## hydroxylated monoclinic ZrO2(-111) surface (4.5 bridging OH/nm²), N atom (in C12H29N3Ta; bonded to 2 C and Ta; N-C 1.46 to 1.47 Å, N-Ta 2.02 Å) of the adsorbed product of the step O-H* + Ta(NtBu)(NEt2)3 → O-Ta(NtBu)(NEt2)2* + HNEt2, surface concentration Γ = 0.75 nm⁻²
HSE06 ΔSCF on r²SCAN+rVV10 geometries results
remark: its lab check passed, but had no case like this; the product may have lower forms
core-level N 1s binding energy (from the vacuum level of the adsorbate-free surface, calibrated to one measured line): 402.35 eV